{"compound": "4H-silicon carbide", "space_group": "No. 186", "system": "Cu_Si center, 4H polytype, charge -1, spin 1, on the hexagonal site of Si, about C3v symmetry, nucleus: C with 4 Si at 1.88 to 1.89 Å, 4.8 Å from the atom with the most spin, mean of 3 alike", "method": "r2SCAN on HSE06 geometries", "remark": "not fully relaxed; in a test radical the isotropic part was over 25% off the all-electron value", "A_iso(¹³C) [MHz]": 3.01, "¹³C anisotropic hyperfine parameter b (A∥ = a + 2b) [MHz]": 0.99}